Computed values

## Sn$_{4}$Au, (001) slab, ca. 10 Å thick
optB86b-vdW results
computed VBM–CBM gap: 0.00 eV

## Fe$_{3}$Ta$_{2}$La [P4/mmm], (110) surface plane, 8.6 Å thick
HISS results
computed VBM–CBM gap: 0.00 eV

## Pt$_{2}$SnV$_{2}$Se$_{10}$ [Cm]
r²SCAN+D3(BJ) results
computed VBM–CBM gap: 0.00 eV

## InCu$_{4}$Au$_{4}$ [I4/m], (100) surface plane, 8.0 Å thick
HSE06 hybrid DFT results
computed VBM–CBM gap: 0.00 eV

## NiFe$_{5}$, (010) slab, parent-cubic {110} orientation, thickness of about 15 Å, with replacement of the outermost iron by ruthenium
DFT (PBEsol) results
remark: doubtful
computed VBM–CBM gap: 0.00 eV

## InRh$_{2}$Ba [R$\bar{3}$m], (11$\bar{2}$0) surface plane, 6.9 Å thick
HSE06 hybrid DFT results
computed VBM–CBM gap: 0.00 eV

## GaCoFe$_{4}$ [P4/mmm], (101) surface plane, 10.8 Å thick
HSE06 hybrid DFT results
computed VBM–CBM gap: 0.00 eV

## IrRuMgGe [F$\bar{4}$3m]
PBEsol+DMFT results
computed VBM–CBM gap: 0.00 eV